Task: estimate the r2SCAN+rVV10 result for the (11-20) surface of MgSe (R3m) (ending in MgSe over MgSe).
Answer: calculated surface electronic gap 3.33 eV

Q: What does r2SCAN with HSE06 band edges give for Zr on La's site in La2MgNiO6 (R-3) (in the growth that favours it most) (remark: further charges may be stable)?
A: The E_form (EF at midgap) is 1.79 eV.